Calculations on the point defect Mo_Ta in double perovskite barium lutetium tantalate (on 1 of 4 sublattice sites) with DFT-r2SCAN yield a total spin moment per cell of 1 μB and a highest spin moment of any atom of 0.608 μB.
With MS0, we obtain for the neutral point defect Cl_i in plumbous chloride (space group Fm-3m, #225) (cell size N_atoms = 24) a total spin moment per cell of 1 μB and a highest spin moment of any atom of 0.370 μB.
With DFT-r2SCAN, we obtain for Cl substituting for N in Ti3InN (space group Pm-3m) (11.1% Cl) (remark: doubtful: the moment doesn't fit the electron count, so bands are partly filled on this k-mesh) a total spin moment per cell of 15.56 μB and a highest spin moment of any atom of 0.432 μB.
With DFT-PBEsol, we obtain for the point defect As_S in NaIrS2 (space group R-3m, #166) (on 1 of 26 sublattice sites) (remark: doubtful: the moment doesn't fit the electron count, so bands are partly filled on this k-mesh) a total spin moment per cell of 0.749 μB and a highest spin moment of any atom of 0.082 μB.
With mTASK, we obtain for Mn substituting for Cd (site 2 of 3) in MgCdS2 (space group P3m1) (1 in 9) a total spin moment per cell of 4.923 μB and a highest spin moment of any atom of 4.557 μB.
Calculations on the neutral point defect Cd_Te (site 2 of 7) in Cd6HgTe7 (space group R3m, #160) (cell size N_atoms = 42) with r2SCAN+D4 yield a total spin moment per cell of 0.000 μB and a highest spin moment of any atom of 0.000 μB.
With r2SCAN+rVV10, we obtain for the point defect P_Te (site 1 of 2) in CsRbAg2ZrTe4 (space group P2, #3) (on 1 of 16 sublattice sites) a total spin moment per cell of 1 μB and a highest spin moment of any atom of 0.344 μB.
Calculations on the neutral point defect V_Al (6-fold site) in ordered MgIn0.5Al1.5O4 (space group C2/m, #12) (cell size N_atoms = 28) with DFT-PBEsol yield a total spin moment per cell of 3 μB and a highest spin moment of any atom of 0.374 μB.
With mBEEF, we obtain for Li substituting for Cd (3-fold site) in Cd2InSbO6 (space group R3) (1 in 6) (remark: doubtful: the moment doesn't fit the electron count, so bands are partly filled on this k-mesh) a total spin moment per cell of 0.877 μB and a highest spin moment of any atom of 0.121 μB.
With DFT-r2SCAN, we obtain for the point defect Cl_O (site 1 of 7) in alpha-sodium dichromate(VI) (space group P-1, #2) (on 1 of 28 sublattice sites) a total spin moment per cell of 1 μB and a highest spin moment of any atom of 0.762 μB.
With DFT-r2SCAN, we obtain for the point defect Te_P in paraelectric SnPS3 (on 1 of 8 sublattice sites) a total spin moment per cell of 1 μB and a highest spin moment of any atom of 0.331 μB.
Calculations on the point defect Ru_Ta (site 4 of 4) in BaTa6O16 (space group Amm2, #38) (16.7% Ru doping) with optB86b-vdW (remark: doubtful: the moment doesn't fit the electron count, so bands are partly filled on this k-mesh) yield a total spin moment per cell of 1.399 μB and a highest spin moment of any atom of 0.843 μB.